With WC, we obtain for intermetallic AgCuPtSn (F$\bar{4}$3m) a calculated band gap of 0.00 eV.
Calculations on ordered In$_{0.25}$Ga$_{0.75}$S (P3m1) (in the unit cell of InGa$_3$Se$_4$) with PBE+D3(BJ) yield a calculated band gap of 0.63 eV.
With HSE06, we obtain for ReO3-type aluminium fluoride (ε$_{biax}$ = -3% in the (001) plane) a calculated band gap of 10.31 eV. In experiments on unstrained AlF3 (R-3c), the band gap is 11.0 eV (approximate value).
With B3LYP, we obtain for La$_2$YLuO$_6$ (lanthanum yttrium lutetium oxide) (Pm) (in the unit cell of La$_2$YScO$_6$) a calculated band gap of 5.01 eV.
With WC, we obtain for CuGaS$_2$ (copper gallium disulfide) (P3m1) a calculated band gap of 0.00 eV. Experiment gives CuGaS2 (chalcopyrite, I-42d) a band gap of 2.43 eV (direct).
Calculations on ordered Si$_{0.5}$Sn$_{0.5}$ (C2/c) with GGA-PBE yield a calculated band gap of 0.20 eV.
With HSE06@PBE, we obtain for a sheet of ordered W$_{0.5}$Mo$_{0.5}$STe a calculated band gap of 1.66 eV.
Calculations on Na$_2$CaOF$_2$ (P4/mmm) (ε$_{biax}$ = +1% in the (001) plane) with GGA-PBE yield a calculated band gap of 2.16 eV.
Calculations on intermetallic Co$_4$TiAl$_3$ (Im$\bar{3}$m) with LDA yield a calculated band gap of 0.00 eV.
With GW (G₀W₀@PBE), we obtain for SiC$_3$ (P$\bar{4}$m2) ((001) biaxial strain, ε$_∥$ = +4.5%, ε$_⊥$ = 0) a calculated band gap of 2.60 eV.
With GGA-PBE, we obtain for a sheet of Hf2VSe6 (-0.5% biaxial strain in its plane) a calculated band gap of 0.00 eV.
Calculations on Sr4GeBr4 (P-43m) (on the lattice of Ca4GeBr4) with PBE+D3(BJ) yield a calculated band gap of 0.28 eV.